Computed values

Task: estimate the r2SCAN result for polar orthorhombic (Pca21) HfO2 with Ce on 6.25% of the cation sites ((001) film at 0% biaxial strain, one quasi-random Hf30Ce2O64 cell, lowest unconstrained path found for polarization reversal in 32 formula units) (remark: not checked against measurements).
Answer: energy barrier to polarisation reversal, ΔEb 39.2 meV per formula unit